First-principles data

When Bi2O2Te in I4/mmm is calculated with HSE, the computed direct band gap is 1.72 eV and the computed band gap including spin-orbit coupling is 0.10 eV. We ran r²SCAN on intermetallic CeAu₂Al₂ in P4/nmm, #129 and found that its E_f is -0.79 eV per atom. When the (221) surface of Ti3Zn2O in P4132 is calculated with r²SCAN (remark: on the Zn side of (221), with the saddle 0.29 eV below the gas), the r2SCAN E_act for surface dissociation of H₂ (gas-phase initial state) is 0 eV. We ran r²SCAN on CuGeAsSe in Pmn2₁, #31 and found that its average sound velocity vm is 2.78 km/s, its maximum sound velocity over all directions is 4.96 km/s, its speed of the slowest acoustic mode in its slowest direction is 1.97 km/s, its polycrystalline acoustic impedance is 25.4 MRayl and its minimum lattice thermal conductivity at 300 K (Cahill model) is 0.64 W/(m·K). We ran r2SCAN+rVV10 on the (0 0 1) surface plane of lanthanum arsenate (LaAsO₄) in I4₁/a, #88 and found that its semilocal electron affinity χ = E_vac − EC is 2.50 eV and its semilocal ionisation potential IP = E_vac − EV is 7.46 eV. We ran optB86b-vdW on lanthanum carbide (La₂C) in R3̄m, #166 and found that its sliding energy barrier is 0.87 meV/Å^2 and its interlayer sliding barrier (at the harder gap if there are two) is 0.87 meV/Å^2. When the (100) surface of Sc6Ir7Ga16 in Fm-3m is calculated with r²SCAN, the surface energy σ is 1.44 J/m². When the (010) surface of HfCuGe in Pnma is calculated with PET-MAD, on structures that it relaxed and DFT didn't (remark: on (010), C next to Cu, Ge and Hf, O to Hf), the dissociation barrier of adsorbed CO (MLIP, on MLIP-relaxed structures) is 1.62 eV and the ETS for CO dissociation (relaxed and evaluated with an ML potential) is -0.83 eV. We ran r²SCAN on V₂GeC(101̄2) in P6₃/mmc, #194 and found that its electron work function is 3.78 eV. When lithium cadmium chloride (Li₂CdCl₄) in Imma, #74 is calculated with r2SCAN+rVV10, the computed Eg is 4.37 eV. We ran r2SCAN+rVV10 on RbPN₂(1 1 0) in I4̄2d, #122 and found that its surface energy σ is 1.23 J/m². When Cu8In4Al4AsTe15 in P1 is calculated with HSEsol, the average volume per atom is 27.6 Å3/atom.